rev-vdW-DF2 gives the band of the symmetric N-C stretch of CH3 bonded to N (3 modes per cell) at the reacting site after the step Hf-O-H* + Hf(NMe2)4 → Hf-O-Hf(NMe2)3* + HNMe2 (earlier: HfCl4 binds at O-H and loses Cl as HCl, then H2O replaces the grafted group's Cl with OH, releasing HCl (three times)) on (101)-oriented alpha-cristobalite SiO2 with 4.9 Q3 Si-OH surface sites per nm² (cell area 1.6 nm²) (remark: such values missed their lab check in r2SCAN+rVV10; the product may have lower forms) a harmonic freq. (intensity-weighted avg.) of 954 cm^-1.